Computed values

Formula & Space group & Functional & Remark & Calculated bandgap energy [eV] \\
\hline
Ba8Pd2PtAu & P2/m & r²SCAN & - & 0.00 \\
RbKPb2Cl6 & Amm2 & HSE06 & - & 3.29 \\
RbTlGa2I4 & P2/m & r2SCAN+rVV10 & - & 2.18 \\
C8H8BrNO4S & P-1 & HSE06 & - & 4.68 \\
Ba3Gd2IrO9 & P-3m1 & HSE06 & - & 1.68 \\
sodium zinc antimonide & P4/nmm & HSE06 & - & 0.08 \\
TlBiNiCl6 & P312 & HSE06 & - & 3.62 \\
FrNiCoF6 & Imma & HSE06 & - & 2.30 \\
Y3(BO3)S3 & P-1 & HSE06 & - & 2.47 \\
TiW2Se2S4 & P3m1 & HSE06 & - & 0.18 \\
Fr2SrP2O7 & C2/c & r²SCAN & - & 5.35 \\
LaCuGa & C2/m & r²SCAN & - & 0.00 \\
BaSmFe2O5 & P4/mmm & HSE06 & 4f levels left out & 1.56 \\
V2AtCl5 & Pm & HSE06 & - & 2.04 \\
Ti2Mn3Ru & P63/mmc & r²SCAN & - & 0.00 \\
Ca2Pt2Sb & C2/c & r²SCAN & - & 0.00 \\
Ba2MgZnAs4 & I-4m2 & HSE06 & - & 0.00 \\
Cu4W3MoO16 & P1 & r2SCAN+U & - & 1.94 \\
Ba2NiO4 & I4/mmm & HSE06 & - & 0.00 \\
Pb2SnS2Cl2 & C2/m & HSE06 & - & 1.75 \\
Rb2Y2PaSe6 & C2/m & HSE06 & - & 2.13 \\
Ti4RhIn3 & P4/mmm & r²SCAN & - & 0.00 \\
LiFe4CrO8 & C2/m & HSE06 & - & 2.62 \\
BaAuIn2Sn & I4mm & r²SCAN & - & 0.00 \\
CuSeO4 & Pnma & HSE06 & - & 3.97 \\
CsUSe3 & Pm-3m & r2SCAN+rVV10 & - & 0.56 \\
K3Zn2CoF9 & P-3m1 & HSE06 & - & 5.07 \\
EuRhF6 & P-1 & HSE06 & - & 2.28 \\
C2H6O6Sr & P212121 & HSE06 & - & 7.09 \\
Na2YGaI6 & R3 & r2SCAN+rVV10 & - & 2.81 \\
Na2HgMnCl6 & P21/c & r2SCAN+U & - & 2.21 \\
Ti3Ni7As4 & C2/m & HSE06 & - & 0.00 \\